Formula & Space group & Method & Remark & Enthalpy of mixing ΔH_mix from the Cm end members SnBi4S7 and SnAs4S7 [meV/atom] \\
\hline
BiSnAs3S7 & #8 & DFT-PBEsol & doubtful: the cell and its end members may not have kept one structure & 0.238 \\